Computed values

At the r2SCAN on HSE06 geometries level, As on N's site next to Sc on Ga's site in wurtzite GaN (space group P63mc) (charge +2, spin 1, about Cs symmetry, nucleus: N with 4 Ga at 1.91 to 1.97 Å, 3.23 Å from the atom with the most spin, mean of 4 alike) (remark: in a test radical the isotropic part was over 25% off the all-electron value) shows an isotropic ¹⁴N hyperfine coupling a of 4.68 MHz and an axial ¹⁴N hyperfine coupling b (A∥ = a + 2b) of 2.54 MHz.
At the r2SCAN on HSE06 geometries level, C on N's site next to Ge on Al's site in wurtzite AlN (space group P63mc) (charge +1, spin 1/2, about Cs symmetry, nucleus: N with 4 Al at 1.86 to 1.91 Å, 3.15 Å from the atom with the most spin, mean of 2 alike) (remark: in a test radical the isotropic part was over 25% off the all-electron value) shows an isotropic ¹⁴N hyperfine coupling a of 2.62 MHz and an axial ¹⁴N hyperfine coupling b (A∥ = a + 2b) of 1.70 MHz.